Q: What does MS2 give for a Sr_Pt× center in Sr6IrPt (P-31c, #163) (32-atom cell)?
A: The electronic DOS in a window of about ±0.4 eV centered on the Fermi energy is 0.680 states/eV per atom.

Task: estimate the DFT (PBEsol) result for Ti3Co8Al (Pmmm, #47) (remark: doubtful: the average over energy may be far from the value at the Fermi level itself, and can even change the other way).
Answer: electronic DOS in a window of about ±0.4 eV centered on the Fermi energy 1.141 states/eV per atom

Task: estimate the DFT (PBEsol) result for Cl substituting for S in TiSn3S4Te4 (C2/m) (1 in 12).
Answer: electronic DOS in a window of about ±0.4 eV centered on the Fermi energy 0.384 states/eV per atom

Task: estimate the r2SCAN+rVV10 result for RuCu3O6 (R-3, #148).
Answer: electronic DOS in a window of about ±0.4 eV centered on the Fermi energy 0.378 states/eV per atom, spin polarization near EF -23.11 % and largest on-site spin moment 1.328 μB

Q: What does DFT (PBEsol) give for a Ge_Rh× center (site 3 of 3) in Sr2Rh5Ge4 (Fmmm, #69) (33-atom cell)?
A: The electronic DOS in a window of about ±0.4 eV centered on the Fermi energy is 0.405 states/eV per atom.

Q: What does DFT-LDA give for a neutral Te-on-Ge antisite in Y3GeTe2 (P-3m1) (24-atom cell)?
A: The electronic DOS in a window of about ±0.4 eV centered on the Fermi energy is 0.421 states/eV per atom.

Task: estimate the r2SCAN meta-GGA result for ScPd2AgGa2 (P-3m1, #164).
Answer: electronic DOS in a window of about ±0.4 eV centered on the Fermi energy 0.424 states/eV per atom

Task: estimate the v2-sregTM result for HfMoCN (P31m, #157).
Answer: electronic DOS in a window of about ±0.4 eV centered on the Fermi energy 0.427 states/eV per atom

Q: What does r2SCAN meta-GGA give for a Sc_Rh× center in ScNbRuRh (F-43m, #216) (32-atom cell)?
A: The electronic DOS in a window of about ±0.4 eV centered on the Fermi energy is 0.823 states/eV per atom.

Q: What does r2SCAN+SOC give for a neutral Y-on-Cu antisite in YScCu (I4mm) (27-atom cell)?
A: The electronic DOS in a window of about ±0.4 eV centered on the Fermi energy is 1.044 states/eV per atom.

Task: estimate the optB88-vdW result for Ca5Pb3 (P63/mcm).
Answer: electronic DOS in a window of about ±0.4 eV centered on the Fermi energy 0.682 states/eV per atom

Q: What does DFT-LDA give for P substituting for S (site 3 of 3) in Sc6GeS5 (C2/m) (1 in 20)?
A: The electronic DOS in a window of about ±0.4 eV centered on the Fermi energy is 0.447 states/eV per atom.

Q: What does r2SCAN+rVV10 give for HfMn3Pt12 (P4/mmm)?
A: The electronic DOS in a window of about ±0.4 eV centered on the Fermi energy is 0.638 states/eV per atom, the spin polarization near EF is 17.60 % and the largest on-site spin moment is 4.180 μB.

Task: estimate the r2SCAN meta-GGA result for Zn substituting for Cu in NbIrCu4 (F-43m) (1 in 16).
Answer: electronic DOS in a window of about ±0.4 eV centered on the Fermi energy 0.367 states/eV per atom

Q: What does HSE06 hybrid DFT give for Mg3La2Zn3 (R3m)?
A: The electronic DOS in a window of about ±0.4 eV centered on the Fermi energy is 0.356 states/eV per atom.

Q: What does rSCAN give for InGaPSb (P3m1, #156)?
A: The electronic DOS in a window of about ±0.4 eV centered on the Fermi energy is 0.135 states/eV per atom.